First-principles data

We ran r2SCAN meta-GGA on Ag2CuF6Ga (space group P2_1/c) and found that its worst-axis resistivity scaling figure of merit ρ_0 × λ is 151 ×10⁻¹⁶ Ω m² and its transport spin polarization is 45 %.
When Al4Ca3Si2 (space group C2/m) is calculated with r2SCAN meta-GGA, the worst-axis resistivity scaling figure of merit ρ_0 × λ is 35.7 ×10⁻¹⁶ Ω m².
When Au6Ba2CuGe (space group R-3m) is calculated with r2SCAN meta-GGA, the worst-axis resistivity scaling figure of merit ρ_0 × λ is 30.2 ×10⁻¹⁶ Ω m².
When Cu2La8Pt (space group C2/m) is calculated with r2SCAN meta-GGA, the worst-axis resistivity scaling figure of merit ρ_0 × λ is 36.2 ×10⁻¹⁶ Ω m².